Crystal, System, Functional, Remark, Minimum W–W bond length [Å], Longest W-W bond distance [Å], Distance from surface W to the bonded O atom of the adsorbate [Å], Distance from surface W to the bonded Mo atom of the adsorbate [Å]
clean (110) surface of tungsten, "surface W atom (bonded to 10 W, and to O and Mo of the adsorbate; level with the adsorbate-free surface's top heavy atom; one of 3 alike) beside the adsorbed product of the step MoO2Cl* → MoO2* + Cl* (earlier: MoO2Cl2 dissociates at its bond to Cl), coverage 0.88 per nm²", r2SCAN+rVV10, the product may have lower forms, 2.67, 3.24, 2.14, 2.42